{"compound": "gaseous SbH2(NEt2)⁺", "system": "doublet, cation of: (diethylamido)dihydridoantimony", "method": "ωB97X-D3(BJ)", "remark": "the ion is at best metastable", "center–ligand internuclear distance R(Sb–H) [Å]": 1.697, "distance between Sb and N [Å]": 2.122, "bond angle ∠(H–Sb–H) [degrees]": 93, "minimum bond angle θ(H–Sb–N) [degrees]": 89, "largest hydrogen–antimony–nitrogen bond angle [degrees]": 90}